Calculated properties

| Formula | Space group | Theory | Result |
|---|---|---|---|
| La2Mo2C3 | C2/m | r2SCAN meta-GGA | E_F-referenced center of mass of the occupied C 2p partial DOS -3.17 eV |
| Nb₂CoSe₄S₂ | C2/m, #12 | r2SCAN+rVV10 | E_F-referenced center of mass of the occupied S 3p partial DOS -3.56 eV |
| Sr₄GaAs₄ (strontium gallium arsenide) | P4₂/nmc, #137 | r2SCAN+rVV10 | E_F-referenced center of mass of the occupied As 4p partial DOS -1.24 eV |
| Ag₃SnCl₈ (silver tin chloride) | C222, #21 | r2SCAN+rVV10 | E_F-referenced center of mass of the occupied Cl 3p partial DOS -2.95 eV |
| TlGaGeTe3 | Cmcm | r2SCAN+rVV10 | E_F-referenced center of mass of the occupied Te 5p partial DOS -2.72 eV |
| InMo₆Te₆ (indium molybdenum telluride) | C2/m, #12 | r2SCAN+rVV10 | E_F-referenced center of mass of the occupied Te 5s partial DOS -11.24 eV; number of electrons in occupied 5p states per Te atom 4.3; E_F-referenced center of mass of the occupied Te 5p partial DOS -2.81 eV |
| Y₆Ge₃AsS₂ | C2/m, #12 | r2SCAN meta-GGA | E_F-referenced center of mass of the occupied As 4s partial DOS -10.49 eV; number of electrons in occupied 4p states per As atom 3.9; E_F-referenced center of mass of the occupied As 4p partial DOS -2.37 eV; number of electrons in occupied 3p states per S atom 4.7; E_F-referenced center of mass of the occupied S 3p partial DOS -4.28 eV |
| CaLa4Te5 | I4/mmm | r2SCAN+rVV10 | E_F-referenced center of mass of the occupied Te 5p partial DOS -3.94 eV |
| Sn₃Te₂Se | P3̄m1, #164 | r2SCAN+rVV10 | E_F-referenced center of mass of the occupied Te 5p partial DOS -3.48 eV; number of electrons in occupied 4p states per Se atom 4.5; E_F-referenced center of mass of the occupied Se 4p partial DOS -3.80 eV |
| Y₄ZrSb₅ (yttrium zirconium antimonide) | I4/mmm, #139 | r2SCAN+rVV10 | E_F-referenced center of mass of the occupied Sb 5p partial DOS -2.73 eV |
| Ba₂As₂Se₅ | Cc, #9 | r2SCAN+rVV10 | E_F-referenced center of mass of the occupied Se 4p partial DOS -2.89 eV |
| Ca2BiAs2 | P4/mbm | r2SCAN+rVV10 | E_F-referenced center of mass of the occupied As 4p partial DOS -1.73 eV |
| InBi | Immm | r2SCAN+rVV10 | E_F-referenced center of mass of the occupied Bi 6p partial DOS -2.76 eV |
| La₃Sb₂As | Immm, #71 | r2SCAN+rVV10 | E_F-referenced center of mass of the occupied Sb 5p partial DOS -1.60 eV; number of electrons in occupied 4s states per As atom 1.5; E_F-referenced center of mass of the occupied As 4s partial DOS -9.74 eV; number of electrons in occupied 4p states per As atom 3.9; E_F-referenced center of mass of the occupied As 4p partial DOS -1.75 eV |
| K₃Ce₂HgS₆ (potassium cerium mercury sulfide) | C2/m, #12 | r2SCAN+rVV10 | E_F-referenced center of mass of the occupied Hg 5d partial DOS -6.84 eV; number of electrons in occupied 3p states per S atom 4.8; E_F-referenced center of mass of the occupied S 3p partial DOS -2.38 eV |
| AuSnS₂ (gold tin sulfide) | R3̄m, #166 | r2SCAN+rVV10 | E_F-referenced center of mass of the occupied S 3p partial DOS -4.25 eV |
| La₄GeBiS₂ | P2/m, #10 | r2SCAN+rVV10 | E_F-referenced center of mass of the occupied Ge 4p partial DOS -1.22 eV; number of electrons in occupied 6s states per Bi atom 1.5; E_F-referenced center of mass of the occupied Bi 6s partial DOS -10.63 eV; number of electrons in occupied 6p states per Bi atom 3.6; E_F-referenced center of mass of the occupied Bi 6p partial DOS -2.09 eV; number of electrons in occupied 3p states per S atom 4.6 |
| Zr₃HfC₂S₂ | P3m1, #156 | r2SCAN meta-GGA | E_F-referenced center of mass of the occupied S 3p partial DOS -5.32 eV |
| TlCu₃Te₃ (thallium copper telluride) | R3̄, #148 | r2SCAN+rVV10 | E_F-referenced center of mass of the occupied Te 5s partial DOS -11.55 eV; number of electrons in occupied 5p states per Te atom 4.5; E_F-referenced center of mass of the occupied Te 5p partial DOS -3.06 eV |
| BiY₆Sb₂Te₃ | C2/m, #12 | r2SCAN+rVV10 | E_F-referenced center of mass of the occupied Sb 5s partial DOS -10.06 eV; number of electrons in occupied 5p states per Sb atom 3.9; E_F-referenced center of mass of the occupied Sb 5p partial DOS -3.14 eV; number of electrons in occupied 5s states per Te atom 1.6; E_F-referenced center of mass of the occupied Te 5s partial DOS -12.79 eV; number of electrons in occupied 5p states per Te atom 4.6 |
| Lu3C2H | Immm | r2SCAN meta-GGA | E_F-referenced center of mass of the occupied H 1s partial DOS -5.35 eV |
| ScHf₃Sn₂C₂ (scandium hafnium tin carbide) | P3m1, #156 | r2SCAN meta-GGA | E_F-referenced center of mass of the occupied Sn 5p partial DOS -3.12 eV; number of electrons in occupied 2p states per C atom 3.4; E_F-referenced center of mass of the occupied C 2p partial DOS -3.45 eV |
| Y₈CTe₃S₃ | R3̄m, #166 | r2SCAN+rVV10 | E_F-referenced center of mass of the occupied Te 5p partial DOS -4.04 eV; number of electrons in occupied 3p states per S atom 4.6; E_F-referenced center of mass of the occupied S 3p partial DOS -5.46 eV |
| Cs₃Ce₃SnSe₈ (cesium cerium tin selenide) | R3̄m, #166 | r2SCAN+rVV10 | E_F-referenced center of mass of the occupied Sn 5s partial DOS -6.86 eV; number of electrons in occupied 5p states per Sn atom 1.9; number of electrons in occupied 4p states per Se atom 4.7; E_F-referenced center of mass of the occupied Se 4p partial DOS -2.29 eV |
| AgAsSeS | Pm, #6 | r2SCAN meta-GGA | E_F-referenced center of mass of the occupied Se 4p partial DOS -3.66 eV; number of electrons in occupied 3p states per S atom 4.7; E_F-referenced center of mass of the occupied S 3p partial DOS -3.42 eV |
| Tm₃PbC (thulium lead carbide) | Pm3̄m, #221 | r2SCAN meta-GGA | E_F-referenced center of mass of the occupied C 2p partial DOS -2.86 eV |
| Ge5SeS4 | C2/m | r2SCAN meta-GGA | E_F-referenced center of mass of the occupied S 3p partial DOS -4.37 eV |
| InSb₃ (indium antimonide) | Amm2, #38 | r2SCAN+rVV10 | E_F-referenced center of mass of the occupied Sb 5p partial DOS -2.93 eV |
| La₄AsP₂S | Imma, #74 | r2SCAN+rVV10 | E_F-referenced center of mass of the occupied As 4p partial DOS -2.28 eV; number of electrons in occupied 3p states per P atom 3.8; E_F-referenced center of mass of the occupied P 3p partial DOS -2.40 eV; number of electrons in occupied 3p states per S atom 4.6; E_F-referenced center of mass of the occupied S 3p partial DOS -4.15 eV |
| Cs₅Pb₂S₄ (cesium lead sulfide) | C2/m, #12 | r2SCAN+rVV10 | E_F-referenced center of mass of the occupied S 3p partial DOS -2.89 eV |
| Sn₄Te₃Se | P2/c, #13 | r2SCAN+rVV10 | E_F-referenced center of mass of the occupied Te 5p partial DOS -3.39 eV; number of electrons in occupied 4p states per Se atom 4.5; E_F-referenced center of mass of the occupied Se 4p partial DOS -3.62 eV |
| KPu₄Cl₁₂ (potassium plutonium chloride) | Im3̄, #204 | r2SCAN+U | E_F-referenced center of mass of the occupied Cl 3p partial DOS -4.78 eV |